Calculated properties

When a V<sub>Hf</sub><sup>×</sup> center in cubic hafnium ruthenium silicide (Hf<sub>4</sub>Ru<sub>7</sub>Si<sub>6</sub>) [Im-3m] (34-atom cell, from the pure elements) is calculated with LAK (remark: doubtful: it includes the strain energy of another functional's geometry), the energy of formation is 4.43 eV. When an O<sub>i</sub><sup>×</sup> center in rhombohedral BaCa<sub>2</sub>Zn<sub>2</sub>Ga<sub>2</sub> intermetallic [R-3m] (28-atom cell) is calculated with EV93 (remark: doubtful: the average over energy may be far from the value at the Fermi level itself, and can even change the other way), the electronic DOS in a window of about ±0.4 eV centered on the Fermi energy is 0.510 states/eV per atom. We ran PBEsol on monoclinic zirconium tantalum iridium silicide (ZrTa<sub>3</sub>Ir<sub>4</sub>Si<sub>4</sub>) [Pm] and found that its electronic DOS in a window of about ±0.4 eV centered on the Fermi energy is 0.412 states/eV per atom. We ran r2SCAN+SOC on Pb substituting for Al (next to 8 Al and 6 Mo) in Mo4Al3 [I4/mmm] (1 in 15) and found that its electronic DOS in a window of about ±0.4 eV centered on the Fermi energy is 0.478 states/eV per atom. When a neutral Cu vacancy in Pd2CuSn [P4/mmm] (32-atom cell) is calculated with r²SCAN, the electronic DOS in a window of about ±0.4 eV centered on the Fermi energy is 0.362 states/eV per atom. We ran LDA on monoclinic hafnium tantalum gallium silicide (Hf<sub>2</sub>Ta<sub>2</sub>GaSi) [C2] and found that its electronic DOS in a window of about ±0.4 eV centered on the Fermi energy is 0.481 states/eV per atom. When orthorhombic Cs<sub>2</sub>AgAuCl<sub>4</sub>F<sub>2</sub> [Fmmm] is calculated with HSEsol, the m<sub>e</sub>* is 1.13 mₑ. When monoclinic AgCu<sub>2</sub>Al<sub>5</sub> intermetallic [Cm] is calculated with r²SCAN, the lattice parameter a is 8.950 Å, the b is 2.846 Å and the c is 9.426 Å.